DFT results

Crystal; System; Functional; Remark; Adsorption energy before reaction (negative if bound) [eV]; Reaction energy (from the separated reactants to the separated products) [eV]; Reaction energy (from the separated reactants to the separated products, at the best site found) [eV]; Reaction energy (from the separated reactants to the adsorbed products, before desorption) [eV]; Desorption energy of the gaseous product [eV]
low-cristobalite SiO2(101) carrying 4.9 single (Q³) SiOH groups per 100 Å²; "reaction Si-O-H* + SiCl4 → Si-O-SiCl3* + HCl (next cycle's ligand exchange; following O-H* + SiCl4 → O-SiCl3* + HCl and then O-SiCl3* + H2O → O-SiCl2(OH)* + HCl and then O-SiCl2(OH)* + H2O → O-SiCl(OH)2* + HCl and then O-SiCl(OH)2* + H2O → O-Si(OH)3* + HCl; the grafted Si is bonded to one O of the surface), 1.63 nm² supercell"; HSE06-D3(BJ)//r²SCAN+rVV10; not checked against measurements; -0.53; -0.22; -0.64; -0.61; 0.40